Calculations on HfAs2 (Pnma) with r²SCAN+rVV10 yield a theoretical density of 9.77 g/cm3, a cohesive energy of 5.15 eV atom⁻¹ and a total density of states (TDOS) at EF of 0.093 per eV per atom.
Calculations on Ba5Ir2O10 (C222_1) with DFT (r2SCAN) yield a theoretical density of 7.37 g/cm3, a ΔE vs. competing phases of 6 meV per atom and a cohesive energy of 5.30 eV atom⁻¹.
Calculations on VNi5Si3 (Pnma) with DFT (r2SCAN) yield a net magnetization of 0.00 μB per atom.
With DFT (PBEsol), we obtain for a (01-14) slab of Cr2Ru3Al (P-3m1) a surface energy per unit area of 2.87 J/m2.
Calculations on a (001) slab of Y3Rh2Sb3 (Cmcm) with DFT (r2SCAN) yield a work function Φ of 4.54 eV.
Calculations on TiMo6Mn (R-3m) with DFT (r2SCAN) yield a volume per atom of 15.2 Å³/atom.
Calculations on CsCl-type CsAu (Pm-3m) with DFT (r2SCAN) yield a modulus of elasticity in shear of 8 GPa and a Young's modulus of 20 GPa.
With DFT (r2SCAN), we obtain for Ti11B18C2 (R-3m) a net magnetization of 0.00 μB per atom.